Simulation summary

| Compound | Symmetry | Case | Functional | Result |
|---|---|---|---|---|
| Li2O | Pn-3m | - | PET-OMat-S (machine-learned potential) | lowest optical phonon at the zone centre (negative if imaginary) -134.0 cm⁻¹ |
| Sr2F3Cl | R3m | - | PBEsol | lowest optical phonon at the zone centre (negative if imaginary) 67.23 cm⁻¹; mean electronic relative permittivity 2.446; long-wavelength refractive index (mean over directions) 1.564; birefringence (extraordinary less ordinary index) -0.006 |
| Co4GeSi3 | Pmc21 | - | SevenNet-0 (machine-learned potential) | lowest optical phonon at the zone centre (negative if imaginary) 74.66 cm⁻¹ |
| hcp Y | - | - | PBEsol | lowest optical phonon at the zone centre (negative if imaginary) 87.95 cm⁻¹ |
| CdHgZnS3 | P3m1 | under biaxial strain of +1% in the (0001) plane | PBE | lowest optical phonon at the zone centre (negative if imaginary) 31.47 cm⁻¹ |
| Bi2O2Se | I4/mmm | - | MACE-MPA-0 (machine-learned potential) | lowest optical phonon at the zone centre (negative if imaginary) 26.74 cm⁻¹ |
| In8Se7S | P3m1 | - | MACE-MPA-0+D3(BJ) (machine-learned potential) | lowest optical phonon at the zone centre (negative if imaginary) 11.42 cm⁻¹ |
| CdSiN2 | R3m | - | PET-MAD-S 1.6 (machine-learned potential) | lowest optical phonon at the zone centre (negative if imaginary) 126.3 cm⁻¹ |
| SiC2 | P-3m1 | - | non-SCC DFTB (tight binding) | lowest optical phonon at the zone centre (negative if imaginary) 226.0 cm⁻¹ |
| h-MgO | P63/mmc | -0.8% biaxial strain in the (11-20) plane | PET-OMat-S (machine-learned potential) | lowest optical phonon at the zone centre (negative if imaginary) 284.6 cm⁻¹ |
| L10 NiZn | P4/mmm | -2.4% biaxial strain in the (001) plane | PET-OMAD-S (machine-learned potential) | lowest optical phonon at the zone centre (negative if imaginary) 210.7 cm⁻¹ |
| YSc2InN4 | P2/m | [100], [010] shear strain component = +4.5% | PBEsol | lowest optical phonon at the zone centre (negative if imaginary) 110.2 cm⁻¹ |
| cassiterite (SnO2) | - | [001] axis strained by +1.6%, remaining dimensions unchanged | PBEsol | lowest optical phonon at the zone centre (negative if imaginary) 115.5 cm⁻¹ |
| Tl | P63/mmc | under biaxial strain of -1% in the (0001) plane | PET-OMAD-S (machine-learned potential) | lowest optical phonon at the zone centre (negative if imaginary) 25.10 cm⁻¹ |
| ZrTiS2Se2 | P3m1 | under biaxial strain of -1% in the (0001) plane | PBE+D3(BJ) | lowest optical phonon at the zone centre (negative if imaginary) 36.72 cm⁻¹ |
| MgCuO2 | Cm | - | MACE-MPA-0 (machine-learned potential) | lowest optical phonon at the zone centre (negative if imaginary) 76.88 cm⁻¹ |